DFT results

| compound | system | theory | remark | result |
|---|---|---|---|---|
| GeH(OH)2–SiH3 + H2O (aqueous Ge–Si cleavage, SiGe cluster model) | in neat water with 3 additional explicit waters, direct route without adduct formation | PBE0-D3(BJ)/SMD//B3LYP-D4 | this method missed its lab check; in ωB97M-V/SMD it lies below a neighboring minimum, so is no barrier from that side | TS2 free energy vs. free reactants (2 H transfers, 25 °C) 143.1 kJ/mol |
| Ge-Si bond oxidation in an aqueous medium with HO2⁻ as the oxidant (SiGe represented by a GeH(SiH3)F-SiH3 cluster) | stepwise oxidation mechanism, 3 additional explicit waters, etchant concentration 1 mol/L | r²SCAN-D4/SMD//B3LYP-D4 | this method missed its lab check; the vibrations don't confirm a saddle | Gibbs energy of the second transition state relative to the separated reactants (Si-O forms and Ge-O breaks, 25 °C) 18.7 kJ/mol |
| aqueous cleavage of the Si-Sb bond of SiH2(OH)-SbH2 (a cluster model of antimony-doped silicon) by OH⁻ | plus 3 explicit H2O, etchant conc. 1 M, proceeding associatively | ωB97M-V/C-PCM//B3LYP-D4 | this method missed its lab check; in ωB97M-V/SMD it lies below a neighboring minimum, so is no barrier from that side | Gibbs energy at 25 °C of the second transition state, where the silicon–antimony bond breaks, referenced to infinitely separated reactants -17.5 kJ/mol |
| Si nitride Si-N bond cleavage by F⁻ (Si(NHSiH3)3-NH2 cluster, water as solvent) | plus 3 explicit H2O, etchant conc. 1 M, proceeding associatively | DLPNO-CCSD(T)/CBS//B3LYP-D4 plus ωB97M-V/SMD solvation | this method missed its lab check; in ωB97M-V/SMD it lies below a neighboring minimum, so is no barrier from that side | G_rel of the 2nd TS (H transfer, 25 °C, reference: reactants at infinite separation) 42.8 kJ/mol |
| F⁻-induced Si–N bond scission in the SiCN model cluster Si(NH2)3-N(CH3)2 in water | plus 3 explicit H2O, etchant conc. 1 M, proceeding associatively | LC-ωPBE-D3(BJ)/SMD//B3LYP-D4 | this method missed its lab check; in ωB97M-V/SMD it lies below a neighboring minimum, so is no barrier from that side | G_rel of the 2nd TS (H transfer, 25 °C, reference: reactants at infinite separation) 54.8 kJ/mol |
| the aqueous cleavage of the Si-As bond of Si(OH)3-AsH2 (a cluster model of arsenic-doped silicon) by F⁻ | 3 further explicit waters, etchant at 1 mol/L, associative path | PBE0-D3(BJ)/SMD//B3LYP-D4 | this method missed its lab check; in ωB97M-V/SMD it lies below a neighboring minimum, so is no barrier from that side | Gibbs energy at 25 °C of the second transition state, where the silicon–arsenic bond breaks, referenced to infinitely separated reactants 29.2 kJ/mol |
| H3PO4-promoted Si–N hydrolysis of the silicon nitride model cluster Si(NHSiH3)(NH2)2-NH2 in water | plus 3 explicit H2O, etchant conc. 1 M, proceeding associatively | ωB97M-V/C-PCM//B3LYP-D4 | this method missed its lab check; in ωB97M-V/SMD it lies below a neighboring minimum, so is no barrier from that side | TS2 free energy vs. free reactants (2 H transfers, 25 °C) -11.6 kJ/mol |
| bond-breaking attack by aqueous HF, with HCl present, on the Si–O bond of the low-k SiOCH model cluster Si(OSiH3)2(CH3)–OSiH3 | 1 M pre-complexed etchant, +3 explicit H2O, associative route | PBE0-D3(BJ)/SMD//B3LYP-D4 | this method missed its lab check; in ωB97M-V/SMD it lies below a neighboring minimum, so is no barrier from that side | Gibbs energy at 25 °C of the second transition state, where the silicon–oxygen bond breaks, referenced to infinitely separated reactants 62.4 kJ/mol |
| H2SO4-promoted Si–N hydrolysis of the silicon nitride model cluster Si(NH2)3-NH2 in water | 1 M pre-complexed etchant, +3 explicit H2O, associative route | ωB97M-V/SMD//B3LYP-D4 | this method missed its lab check; in ωB97M-V/SMD it lies below a neighboring minimum, so is no barrier from that side | G_rel of the 2nd TS (H transfer, 25 °C, reference: reactants at infinite separation) -71.6 kJ/mol |
| aqueous reaction Si(OH)3-OH + HF (Si-O bond cleavage) | plus 2 explicit H2O, etchant conc. 1 M, proceeding associatively | ωB97M-V/C-PCM//B3LYP-D4 | this method missed its lab check; in ωB97M-V/SMD it lies below a neighboring minimum, so is no barrier from that side | TS2 free energy vs. free reactants (2 H transfers, 25 °C) 61.8 kJ/mol |
| aqueous-phase scission of the gallium–phosphorus bond in Ga(OH)2(H2O)-PH2 (a molecular model for GaP) by the OH⁻ ion | 1 further explicit water, etchant at 1 mol/L, hydrolysis | DLPNO-CCSD(T)/CBS//B3LYP-D4 plus ωB97M-V/SMD solvation | this method missed its lab check; in ωB97M-V/SMD it lies below a neighboring minimum, so is no barrier from that side; includes the metal's uptake of water; the metal may hold too few waters; with so few waters the separated reactants lie too high, so the etchant seems too reactive | G_rel of the 2nd TS (H transfer, 25 °C, reference: reactants at infinite separation) -2.3 kJ/mol |
| the aqueous cleavage of the Si-H bond of Si(SiH3)3-H (a cluster model of silicon) by NH3 | 3 further explicit waters, etchant at 1 mol/L, direct path with no adduct | LC-ωPBE-D3(BJ)/SMD//B3LYP-D4 | this method missed its lab check; in ωB97M-V/SMD it lies below a neighboring minimum, so is no barrier from that side | G_rel of the 2nd TS (H transfer, 25 °C, reference: reactants at infinite separation) 153.3 kJ/mol |
| aqueous-phase scission of the zirconium–oxygen bond in Zr(OH)3-OZr(OH)3 (a molecular model for ZrO2) by H2SO4 | reactants plus 3 explicit H2O, preformed etchant complex conc. 1 M, incoming group attaches to the metal first | LC-ωPBE-D3(BJ)/SMD//B3LYP-D4 | this method missed its lab check; in ωB97M-V/SMD it lies below a neighboring minimum, so is no barrier from that side; includes the metal's uptake of water; the metal may hold too few waters; forms with a further bridge, which can be much lower, were left out | G_rel of the 2nd TS (H transfer, 25 °C, reference: reactants at infinite separation) -127.9 kJ/mol |
| aqueous cleavage of the B-O bond of B(OH)2-OSi(OH)3 (a cluster model of borosilicate glass) by water (helped by acetic acid) | plus 3 explicit H2O, etchant conc. 1 M, proceeding associatively | ωB97M-V/C-PCM//B3LYP-D4 | this method missed its lab check; in ωB97M-V/SMD it lies below a neighboring minimum, so is no barrier from that side | TS2 free energy vs. free reactants (2 H transfers, 25 °C) 43.2 kJ/mol |
| Si–N bond rupture upon H2SO4 attack on the silicon nitride model compound Si(NH2)3-N(SiH3)2 in aqueous media | 1 M pre-complexed etchant, +3 explicit H2O, associative route | r²SCAN-D4/SMD//B3LYP-D4 | this method missed its lab check; in ωB97M-V/SMD it lies below a neighboring minimum, so is no barrier from that side | G_rel of the 2nd TS (H transfer, 25 °C, reference: reactants at infinite separation) -54.8 kJ/mol |
| aqueous cleavage of the Si-O bond of Si(OH)2F-OSiH3 (a cluster model of SiO2) by water (helped by NH4⁺) | plus 3 explicit H2O, etchant conc. 1 M, proceeding associatively | ωB97M-V/SMD//B3LYP-D4 | this method missed its lab check; in ωB97M-V/SMD it lies below a neighboring minimum, so is no barrier from that side | G_rel of the 2nd TS (H transfer, 25 °C, reference: reactants at infinite separation) 50.2 kJ/mol; G(TS3, H transfer) − G(isolated reactants) at 25 °C 54.9 kJ/mol |
| reaction in which HO2⁻ in water oxidizes the silicon–silicon bond of the Si model cluster Si(SiH3)2(OH)-SiH3 | 1 further explicit water, etchant at 1 mol/L, multistep oxidation | DLPNO-CCSD(T)/CBS//B3LYP-D4 plus ωB97M-V/SMD solvation | this method missed its lab check; the vibrations don't confirm a saddle; with so few waters the separated reactants lie too high, so the etchant seems too reactive | ΔG(25 °C) for separated reactants → TS2 (Si–Si and O–O cleavage with Si–O formation and H transfer) 1.6 kJ/mol |
| oxidation of the Ge-Si bond in the SiGe cluster model Ge(SiH3)F2-SiH3 by aqueous peracetic acid | stepwise oxidation mechanism, 3 additional explicit waters, etchant concentration 1 mol/L | ωB97M-V/C-PCM//B3LYP-D4 | this method missed its lab check; no saddle was found, so a constrained structure stands in for it | Gibbs energy at 25 °C of the second transition state, where the germanium–silicon bond breaks, referenced to infinitely separated reactants 74.1 kJ/mol |
| neutral Si–N hydrolysis of Si(NH2)2(OH)-NHSiH3 (Si3N4 cluster model) in water | associative pathway in pure water, 3 extra explicit H2O | r²SCAN-D4/SMD//B3LYP-D4 | this method missed its lab check; in ωB97M-V/SMD it lies below a neighboring minimum, so is no barrier from that side | TS2 free energy vs. free reactants (2 H transfers, 25 °C) 38.6 kJ/mol; ΔG(TS4) vs. separated reactants (H transfer, 25 °C) 9.9 kJ/mol |
| aqueous cleavage of the Si-Si bond of SiF-Si at a corner of a ten-atom cage cut from silicon and capped with H, as on a (111) face (a cluster model of silicon) by HF | plus 3 explicit H2O, etchant conc. 1 M, proceeding associatively | LC-ωPBE-D3(BJ)/SMD//B3LYP-D4 | this method missed its lab check; no saddle was found, so a constrained structure stands in for it | relative Gibbs energy of TS2 (Si-Si cleavage, 25 °C, separated reactants = 0) 115.5 kJ/mol |
| the aqueous cleavage of the Si-O bond of Si(NH2)(OH)2-OSiH3 (a cluster model of silicon oxynitride) by water (helped by H3PO4) | 3 further explicit waters, etchant at 1 mol/L, associative path | LC-ωPBE-D3(BJ)/SMD//B3LYP-D4 | this method missed its lab check; in ωB97M-V/SMD it lies below a neighboring minimum, so is no barrier from that side | G_rel of the 2nd TS (H transfer, 25 °C, reference: reactants at infinite separation) -6.3 kJ/mol; G(TS3, H transfer) − G(isolated reactants) at 25 °C 6.8 kJ/mol |
| the aqueous cleavage of the Si-N bond of Si(OH)2-NH in the ring Si(OH)2NH(SiH2NH) (a cluster model of silicon nitride) by OH⁻ | 3 further explicit waters, etchant at 1 mol/L, associative path | ωB97M-V/SMD//B3LYP-D4 | this method missed its lab check; in ωB97M-V/SMD it lies below a neighboring minimum, so is no barrier from that side | relative Gibbs energy of TS2 at 25 °C (Si-N cleavage and 2 H transfers, separated reactants set to zero) -4.8 kJ/mol |
| Ge(OH)2F–OGe(OH)3 + H2O (aqueous Ge–O cleavage, GeO2 cluster model) | associative pathway in pure water, 3 extra explicit H2O | ωB97M-V/SMD//B3LYP-D4 | this method missed its lab check; in ωB97M-V/SMD it lies below a neighboring minimum, so is no barrier from that side | G_rel of the 2nd TS (H transfer, 25 °C, reference: reactants at infinite separation) -0.7 kJ/mol |
| aqueous cleavage of the Si-N bond of Si(NH2)2(OH)-NHSiH3 (a cluster model of silicon nitride) by HO2⁻ (keeping its O-O bond) | plus 3 explicit H2O, etchant conc. 1 M, proceeding associatively | LC-ωPBE-D3(BJ)/SMD//B3LYP-D4 | this method missed its lab check; in ωB97M-V/SMD it lies below a neighboring minimum, so is no barrier from that side | G_rel of the 2nd TS (H transfer, 25 °C, reference: reactants at infinite separation) 26.4 kJ/mol |